Calculated properties

- IrRu5 (Cmmm): r²SCAN mean atomic volume 13.7 Å^3/atom